Computed values

[HSE06] α-quartz SiO2, pair made of a hydrogen interstitial and substitutional germanium on the silicon site, charge 0, spin 1/2, about C1 symmetry, nucleus: O with 1 Si at 1.60 Å and 1 Ge at 1.74 Å, 1.74 Å from the atom with the most spin (remark: this charge is never the stable one): ¹⁷O A-tensor eigenvalue of smallest magnitude = -70.7 MHz, ¹⁷O principal hyperfine coupling constant (middle by magnitude) = -71.1 MHz, ¹⁷O principal hyperfine coupling constant (largest in magnitude) = -117 MHz, core-polarisation term of the isotropic ¹⁷O HFCC = 10.8 MHz
[HSE06] monoclinic HfO2 (P21/c, no. 14), boron interstitial, charge +2, spin 1/2, about C1 symmetry, nucleus: O with 1 B at 1.44 Å and 3 Hf at 2.15 to 2.26 Å, 1.44 Å from the atom with the most spin (remark: this charge is never the stable one): ¹⁷O A-tensor eigenvalue of smallest magnitude = -23.4 MHz, ¹⁷O principal hyperfine coupling constant (middle by magnitude) = -23.7 MHz, ¹⁷O principal hyperfine coupling constant (largest in magnitude) = -56.0 MHz, core-polarisation term of the isotropic ¹⁷O HFCC = 7.66 MHz
[HSE06] InGaZnO4 (P2/m, no. 10), pair made of a missing indium atom and substitutional tungsten on the indium site, Ga and Zn ordered in rows, charge +2, spin 1, on the In site with 6 O at a mean 2.19 Å and the In site with 6 O at a mean 2.19 Å, about C2 symmetry, nucleus: O with 1 Zn at 2.04 Å and 2 In at 2.20 to 2.22 Å, with the most spin, mean of 2 alike: ¹⁷O A-tensor eigenvalue of smallest magnitude = 40.7 MHz, ¹⁷O principal hyperfine coupling constant (middle by magnitude) = 41.9 MHz, ¹⁷O principal hyperfine coupling constant (largest in magnitude) = -154 MHz, core-polarisation term of the isotropic ¹⁷O HFCC = 56.4 MHz